| Crystal | Symmetry | Case | Theory | Remark | Result |
|---|---|---|---|---|---|
| HfIn3N4 | Pm-3m, cubic | - | rSCAN | - | volume per atom 12.7 Å3/atom |
| CuZr | Cm, monoclinic | +0.5% isotropic strain within the (001) plane | EAM (force field) | doubtful: it relaxed to a cell whose proportions differ from the given one's by over 8% | E_strain 0.665 meV/atom; mean biaxial stress (tension positive) 1.210 GPa |